DFT results

r2SCAN gives an O atom (bonded to 2 In, 1 Ga and 1 Zn at 1.81 to 2.37 Å) in low-density a-InGaZnO4 model with ρ = 5.53 g·cm⁻³ (defect-free, melt-quenched sample 8) (remark: such values missed their lab check; a learned potential made the glass) a ¹⁷O quadrupolar coupling constant C_Q of 2.64 MHz and a quadrupolar asymmetry of 0.85.